DFT results

bare Re(0001) surface, etch step CCl4(g) → CCl3 (on 2 Re) + Cl (on 3 Re), where the CCl3 is held only through its Cl, with no bond from its C to the surface (CCl4 breaking its C-Cl bond), 1.05 nm² cell / r²SCAN+rVV10 / Cl-C distance at the transition state (a bond that the reaction breaks): 2.20 Å / lower bound on the transition state's imaginary frequency: 89 cm-1
bare monoclinic ZrO2(-111), etch step CCl4(g) → CCl3 (near the surface, with no covalent bond to it) + Cl (on 1 Zr), where the CCl3 is held as a cation (CCl4 breaking its C-Cl bond), 1.33 nm² cell / r²SCAN+rVV10 / Cl-C distance at the transition state (a bond that the reaction breaks): 2.85 Å / lower bound on the transition state's imaginary frequency: 50 cm-1
bare AlN(10-10), etch step CH3Cl(g) → CH3 (on 1 Al and 1 N) + Cl (on 1 Al) (CH3Cl breaking its C-Cl bond), 0.93 nm² cell / r²SCAN+rVV10 / Cl-C distance at the transition state (a bond that the reaction breaks): 2.25 Å / lower bound on the transition state's imaginary frequency: 528 cm-1